Pd4NiCuSn2 (Pmmm, no. 47)
functional: GGA-PBEsol
density of electronic states g(E) within roughly 0.4 eV on either side of the Fermi level: 0.396 states/eV per atom
Voigt–Reuss–Hill shear modulus: 60.49 GPa
Hill Young's modulus E_H: 162.5 GPa
Poisson's ratio (Voigt–Reuss–Hill average): 0.344

Si7C (Cm, no. 8)
functional: HSE
density of electronic states g(E) within roughly 0.4 eV on either side of the Fermi level: 0.033 states/eV per atom

TaPt (Pmma, no. 51), neutral Pt-on-Ta antisite (Pt_Ta) (site 1 of 2), supercell of 24 atoms
functional: r²SCAN
density of electronic states g(E) within roughly 0.4 eV on either side of the Fermi level: 0.583 states/eV per atom

Zr4GaGe7 (C2, no. 5), Ga-site Zn (Zn_Ga), 1 of 4 replaced
functional: r²SCAN
density of electronic states g(E) within roughly 0.4 eV on either side of the Fermi level: 0.234 states/eV per atom

LuNi4Cd (F-43m, no. 216), neutral Lu vacancy (V_Lu), supercell of 24 atoms
functional: LDA
density of electronic states g(E) within roughly 0.4 eV on either side of the Fermi level: 1.099 states/eV per atom

AgBiTe2 (R-3m, no. 166)
functional: GGA-PBEsol
density of electronic states g(E) within roughly 0.4 eV on either side of the Fermi level: 0.239 states/eV per atom

Ti2VSi2Ge (Cmmm), neutral V-on-Ge antisite, 36-atom cell
functional: r²SCAN
density of electronic states g(E) within roughly 0.4 eV on either side of the Fermi level: 0.680 states/eV per atom

Pt2AuAg8 (C2/m, no. 12)
functional: GGA-PBEsol
density of electronic states g(E) within roughly 0.4 eV on either side of the Fermi level: 0.329 states/eV per atom
Voigt–Reuss–Hill shear modulus: 41.13 GPa
Hill Young's modulus E_H: 112.9 GPa
Poisson's ratio (Voigt–Reuss–Hill average): 0.372
polycrystalline longitudinal sound velocity: 3.878 km/s
isotropic aggregate V_S: 1.749 km/s